Calculated properties

| Crystal | Theory | Remark | Result |
|---|---|---|---|
| tetragonal YSi2(001)/cubic ZnS(110) contact | r2SCAN+rVV10 with HSE06 band edges | this method failed a lab check: a barrier's change between two metals on one substrate | electron barrier 1.61 eV; hole barrier 1.79 eV |
| fcc Cu(111)/hexagonal Li3P(0001) | r2SCAN+rVV10 | this method failed a lab check: work of separation | work of separation 1.14 J/m² |
| Al(Mg) alloy at 400 K | r²SCAN | - | free energy of segregation to grain boundaries -0.342 eV; segregation energy at the deepest site -0.421 eV; volume added per dissolved atom 5.55 Å³ |
| rhombohedral NaErS2(10-14)/cubic GaAs(110), fit 2 | r2SCAN+rVV10 | - | work of separation 0.532 J/m²; shortest distance across 2.48 Å; interface dipole -0.963 eV |
| In0.375Ga0.625Sb/In0.1875Ga0.8125Sb on GaSb(001) | HSE06 + spin-orbit coupling | - | electron barrier from the first layer into the second 0.0323 eV; hole barrier from the first layer into the second 0.0640 eV; computed first layer's gap 0.329 eV; computed second layer's gap 0.425 eV |
| hexagonal InGaO3(10-12)/cubic SrTe(100) | r2SCAN+rVV10 | - | work of separation 0.848 J/m²; shortest distance across 2.34 Å; interface dipole 1.32 eV |
| rhombohedral RbYS2(0001)/tetragonal PbClF(001) | r2SCAN+rVV10 | - | work of separation 0.184 J/m²; shortest distance across 3.45 Å; interface dipole -1.94 eV |
| V2C(110)/Mg(0001) interface | r2SCAN+rVV10 | - | work of separation 2.48 J/m²; work of adhesion (at most twice the metal's surface energy) 1.33 J/m²; contact angle 0 degrees; spacing 1.65 Å |
| monoclinic Ga2O3(100)/cubic CaSe(100) | r2SCAN+rVV10 | - | work of separation 0.432 J/m²; shortest distance across 2.79 Å; interface dipole -0.132 eV |
| trigonal TiTe2(0001)/rhombohedral CaCN2(01-12) | r2SCAN+rVV10 | - | shortest distance across 3.25 Å; interface dipole 0.316 eV |
| tetragonal TiAl(101)/zinc-blende BN(110) | r2SCAN+rVV10 | - | shortest distance across 1.93 Å; interface dipole -1.15 eV |
| face-centered cubic Au(111)/trigonal La2O2Se(01-11) contact | r2SCAN+rVV10 with HSE06 band edges | this method failed a lab check: a barrier's change between two metals on one substrate | electron barrier 1.93 eV; hole barrier 1.33 eV |
| body-centered cubic V(110)/orthorhombic LaYO3(100) | r2SCAN+rVV10 | this method failed a lab check: work of separation | work of separation 2.36 J/m² |
| amorphous Hf0.6Ti0.4O2 on GaN | dielectric-dependent PBE0 | a learned potential made the glass | computed insulator gap 5.33 eV |
| cubic PbSe(100)/tetragonal SnF4(001) | r2SCAN+rVV10 | - | work of separation 0.261 J/m²; shortest distance across 2.70 Å; interface dipole -2.13 eV |
| Pnma PtSi(101) on I4/mmm Ba2ZrS4(110) | r2SCAN+rVV10 | this method failed a lab check: work of separation | work of separation 1.22 J/m² |